First-principles data

monoclinic HfO2, Sn on the Hf site next to La on the Hf site (SnHf–LaHf), ground-state structure at each charge state q | HSE06 (remark: the pair may not be bound; not checked against measurements) | relaxation volume of the defect with charge -3, electron chemical potential at the VBM: 32.7 Å3 | relaxation volume at charge -3, Fermi level at the bottom of the conduction band: 32.5 Å3 | sensitivity of the defect formation energy to biaxial tensile strain in the (001) plane, charge state -3, electron chemical potential at the VBM: -467 meV/% | slope of defect formation energy vs. tensile strain, uniaxial stress along [100], charge -3, Fermi level at the valence band edge: -286 meV/%